r²SCAN+SOC predicts that Sb substituting for S in CdHg3STe3 [Amm2] (1 in 4) (remark: doubtful: it includes the strain energy of another functional's geometry) has a ΔE_sub of 1.0 eV. rVV10 gives Zn on the Mo site (Zn_Mo) in gamma-molybdenum monocarbide (1-in-18 replacement) (remark: doubtful: it includes the strain energy of another functional's geometry) a ΔE_sub of 4.1 eV. MS1 gives B on the C site (B_C) (next to 4 Si) in SnSi5C6 [C222] (1-in-12 replacement) (remark: doubtful: it includes the strain energy of another functional's geometry) a ΔE_sub of 2.0 eV. PET-OMat-S (machine-learned potential) predicts that Sc on the Pt site (Sc_Pt) (4-fold site) in diplatinum silicide (Pt2Si) [P31m] (1-in-18 replacement) has a ΔE_sub of -0.2 eV. DFT-r2SCAN predicts that Pb substituting for Pd in PdSe2 [Pa-3] (1 in 8) has a ΔE_sub of 0.5 eV. BEEF-vdW predicts that Sn substituting for P (site 3 of 3) in Ga6Al2N5P3 [Cm] (1 in 6) (remark: doubtful: it includes the strain energy of another functional's geometry) has a ΔE_sub of 3.4 eV. DFT-HSE06 gives Au on the Ag site (Au_Ag) (site 1 of 2) in Pt3Ag4 [R3] (1-in-16 replacement) a ΔE_sub of 0.0 eV. DFT-PBEsol gives Mn on the Ga site (Mn_Ga) (site 1 of 2) in hexagonal gallium(III) sulfide (1-in-12 replacement) a ΔE_sub of 1.2 eV. DFT-HSE06 gives Li on the Ti site (Li_Ti) (7-fold site) in Ti5Te4 [I4/m] (1-in-15 replacement) a ΔE_sub of 0.1 eV. vdW-DF3-opt2 gives C on the N site (C_N) in Ga4NP2As [Cm] (1-in-4 replacement) (remark: doubtful: it includes the strain energy of another functional's geometry) a ΔE_sub of 1.8 eV. DFT-r2SCAN predicts that Ge on the Al site (Ge_Al) (site 1 of 3) in In3Ga2Al3As8 [Cm] (1-in-9 replacement) (remark: doubtful) has a ΔE_sub of 1.9 eV. rVV10 gives Ni on the Sb site (Ni_Sb) (next to 3 Se and 3 Te) in Sb2Se2Te [R3m] (1-in-14 replacement) a ΔE_sub of 1.0 eV. DFT-HSE06 predicts that N on the As site (N_As) in In3AlP2As2 [Amm2] (1-in-8 replacement) has a ΔE_sub of 1.3 eV. DFT-r2SCAN gives Au on the In site (Au_In) in rock salt indium phosphide (1-in-27 replacement) a ΔE_sub of 0.8 eV. DFT-PBEsol gives Br on the Se site (Br_Se) in CdHgSe2 [I-42d] (1-in-16 replacement) a ΔE_sub of -0.1 eV. PET-OMAD-S (machine-learned potential) predicts that In substituting for Ga in YRhGa [Pnma] (1 in 8) has a ΔE_sub of 0.6 eV.